DFT results

formula, system, functional, remark, result
"SiO₂ (amorphous, Si-CH₃ coverage 4.1 nm⁻²)", "C atom (in a molecule with no bond to the surface; bonded to 3 H and C; one of 4 alike) of intact adsorbed Hf(NEtMe)4, adsorbed at a surface density of 0.69 × 10¹⁴ per cm²", r2SCAN on r2SCAN+rVV10 geometries, "one small patch, and a learned potential made the glass", "Bader charge of C (ground state) 0.00 e; Bader charge of C (with the core hole, counting its charge) -1.10 e; adsorbate's gain of Bader electrons with the core hole (which overstates the charge transfer) 0.04; range of the initial-state C 1s shifts over the like atoms (highest less lowest) 0.36 eV"
underdense amorphous InGaZnO₄ of density 5.53 g/cm³, "O atom (bonded to 1 In, 1 Ga and 1 Zn; 2.99 Å from the defect) at interstitial H (charge +1; as a hydroxyl; nearest metals In at 2.6 Å, Zn at 2.7 Å, In at 2.8 Å, Ga at 3.0 Å and In at 3.1 Å)", LAK on r2SCAN geometries, such values missed their lab check; a learned potential made the glass, quadrupole coupling C_Q of ¹⁷O 4.75 MHz